Phosphorus-site nitrogen in CaK3HP2O8 in C2/m (1/8 substitution) was studied in HSE06 (remark: doubtful: the cell isn't fully relaxed), where its calculated widest gap near the Fermi level equals 6.606 eV and its calculated gap between filled and empty levels equals 6.606 eV. Within SOGGA, a neutral Ge-on-P antisite in BeGePAs in I212121 (64-atom cell) is found to have a calculated widest gap near the Fermi level of 0.460 eV and a calculated gap between filled and empty levels of 0.000 eV.